Within MACE-MPA-0+D3(BJ) (machine-learned potential), La4SeSO12 (C2, #5) is found to have an incompressibility of 114 GPa.